Crystal & System & Method & Shortest Se_ads–Ir_surf bond distance [Å] & Maximum change in Se–H bond length upon adsorption [Å] \\
\hline
H2Se on p(2×2)-O/Ir(111), 0.25 ML O in fcc hollows & intact molecule, surface coverage 0.98 nm^-2 & r²SCAN+rVV10 & 2.46 & 0.019 \\